| Compound | Space group | Case | Method | Remark | Result |
|---|---|---|---|---|---|
| GaAs | F-43m | interstitial Be at the Ga core of the 90° Shockley partial, Burgers vector 1/6⟨112⟩, line along ⟨110⟩, glide plane (111), core structure: glide set, with the double-period reconstruction, one defect per 16.0 Å of line | DFT (r2SCAN) | this method missed its lab check in Si; includes the potential of a charged line, which depends on the cell | defect–dislocation interaction energy at defect charge q = +2, with attraction counted as positive 1.44 eV |
| GaP | #216 | Zn_i at the Ga core of the Lomer edge dislocation, Burgers vector 1/2⟨110⟩, line along ⟨110⟩, glide plane (001), core structure: 5/7 ring, one defect per 15.4 Å of line | dielectric-dependent r2SCAN hybrid on r2SCAN geometries | the same calculation in r2SCAN missed its lab check in Si; may be much too strong, as the cell's other dislocations add to the shear; the crystal between the cell's cores is strongly sheared | defect–dislocation binding energy at midgap E$_{F}$, q = 0 at the core and q = +2 in the bulk, positive for attraction 1.99 eV |
| GaSb | #216 | zinc interstitial at the Sb-core 90-degree Shockley partial, Burgers vector 1/6⟨112⟩, line along ⟨110⟩, glide plane (111), core structure: glide set, with the double-period reconstruction, one defect per 17.3 Å of line | dielectric-dependent r2SCAN hybrid on r2SCAN geometries | the same calculation in r2SCAN missed its lab check in Si; the core shifts or is rebuilt, so it depends on the defects' spacing; includes the potential of a charged line, which depends on the cell; an electronic state is unsure | defect–dislocation binding energy at midgap E$_{F}$, q = -2 at the core and q = 0 in the bulk, positive for attraction 1.27 eV |
| SiC | P63mc | As on Si's site at the C core of the Frank partial of vacancy type, 4H polytype, Burgers vector 1/4[0001], line along ⟨11-20⟩, fault plane (0001), lowest core structure found, one defect per 12.3 Å of line | DFT (r2SCAN) | this method missed its lab check in Si | defect–dislocation interaction energy at defect charge q = +1, with attraction counted as positive 0.38 eV |
| Si | #227 | As interstitial at the perfect screw dislocation, Burgers vector 1/2⟨110⟩, line along ⟨110⟩, core structure: glide set, reconstructed with a double period, one defect per 15.4 Å of line | HSE06 on r2SCAN geometries | the same calculation in r2SCAN missed its lab check | defect–dislocation binding energy at midgap E$_{F}$, q = -1 at the core and q = 0 in the bulk, positive for attraction 3.37 eV; defect–dislocation interaction energy at defect charge q = -1, with attraction counted as positive 3.60 eV |
| Ge | #227 | Co interstitial at the 90° Shockley partial dislocation, Burgers vector 1/6⟨112⟩, line along ⟨110⟩, glide plane (111), core structure: glide set, with the double-period reconstruction, one defect per 16.1 Å of line | DFT (r2SCAN) | this method missed its lab check in Si | defect–dislocation binding energy at midgap E$_{F}$, q = -1 at the core and q = +1 in the bulk, positive for attraction 0.43 eV; defect–dislocation interaction energy at defect charge q = +1, with attraction counted as positive 0.38 eV; defect–dislocation interaction energy at defect charge q = 0, with attraction counted as positive 0.81 eV |
| ZnS | F-43m | Cu on Zn's site at the S core of the 30° Shockley partial, Burgers vector 1/6⟨112⟩, line along ⟨110⟩, glide plane (111), core structure: glide set, unreconstructed, one defect per 15.2 Å of line | HSE06 on r2SCAN geometries | the same calculation in r2SCAN missed its lab check in Si; only the best place tried, as it's hardly bound or is repelled; includes the potential of a charged line, which depends on the cell | defect–dislocation binding energy at midgap E$_{F}$, q = +1 at the core and q = -1 in the bulk, positive for attraction -0.01 eV |
| Ta | Im-3m | Ar on Ta's site at the 1/2⟨111⟩ 71° mixed dislocation, Burgers vector 1/2⟨111⟩, line along ⟨111⟩, glide plane (110), one defect per 8.5 Å of line | r2SCAN on PBEsol geometries | this method missed its lab check | binding energy to the dislocation (positive = attractive) 1.06 eV |